First-principles data

According to r²SCAN shifted to the HSE06 gap, SrPd2P3 (space group No. 14) has a calculated energy difference ΔE (absorption onset minus band gap) of 0.16 eV, a photon energy hν at the 10 per micron onset of direct absorption of 1.02 eV, an optical absorption coefficient for vertical transitions at a wavelength of 589 nm of 44 per μm and an ideal PCE at 0.5 μm absorber thickness (direct transitions only) of 16.3 %.
At the r²SCAN shifted to the HSE06 gap level, LaTeF (space group No. 129) shows a calculated energy difference ΔE (absorption onset minus band gap) of 0.40 eV, a photon energy hν at the 10 per micron onset of direct absorption of 2.81 eV, an optical absorption coefficient for vertical transitions at a wavelength of 589 nm of 3.2 per μm and an ideal PCE at 0.5 μm absorber thickness (direct transitions only) of 22.0 %.